DFT results

formula  symmetry  method  hole mass (harmonic mean over directions) [m_e]
ordered CdS0.25Se0.75  Pmm2, #25  WC+SOC  0.128